DFT results

K3Au5In [Imma] / r2SCAN / plasma frequency: 2.52 eV / Fermi velocity v_F (rms): 4.42 ×10⁵ m/s / product of electrical resistivity ρ and carrier mean free path λ: 39.5 ×10⁻¹⁶ Ω m² / minimum plasma frequency: 1.94 eV / largest principal plasma frequency: 3.29 eV / ρλ product along the best axis: 27.2 ×10⁻¹⁶ Ω m²
CsLaTeS [R3m, rhombohedral] / HSE06 / calculated smallest direct band-gap energy E_g,dir: 2.78 eV / calculated band gap including spin-orbit coupling: 2.02 eV / calculated minimum direct band gap with spin-orbit coupling: 2.65 eV
Sr2NiIr3Ga4 [P-4m2, tetragonal] / r2SCAN / calculated bandgap energy: 0.00 eV
YPTeS3 [P-1, triclinic] / r²SCAN+rVV10 / mean Bader basin volume V_Bader of Y: 14.9 Å3 / mean Bader basin volume V_Bader of P: 12.9 Å3 / mean Bader basin volume V_Bader of Te: 42.8 Å3 / mean Bader basin volume V_Bader of S: 29.2 Å3